- TiN (Fm-3m), on the lattice of InN: PET-OMAD-S (machine-learned potential) shear modulus (Hill average) 59.33 GPa, Young's modulus (Hill average) 132.9 GPa, elastic constant C11 79.79 GPa, elastic constant C12 47.51 GPa, elastic constant C44 130.3 GPa, Poisson's ratio (Hill average) 0.120 [expt.: unstrained TiN (cubic, Fm-3m): shear modulus = 192 GPa, Young's modulus = 370 GPa, Poisson's ratio = 0.19]
- CsCl-type CdLa (Pm-3m): PET-OMat-S (machine-learned potential) shear modulus (Hill average) 9.96 GPa, Young's modulus (Hill average) 27.69 GPa, elastic constant C11 42.96 GPa, elastic constant C12 41.25 GPa, elastic constant C44 29.25 GPa, Poisson's ratio (Hill average) 0.390